InGaNSb [Pmn21], (100) surface, 9.6 Å film by r²SCAN -> electron affinity 4.3 eV
YSI [Pmmn], isolated sheet, 1-layer by r2SCAN+D3(BJ) -> electron affinity 3.7 eV